First-principles data

[HISS] Sc3SiC in Pm-3m, cubic, neutral Si_{C}, cell size N_atoms = 35: density of electronic states g(E) within roughly 0.4 eV on either side of the Fermi level = 0.372 states/eV per atom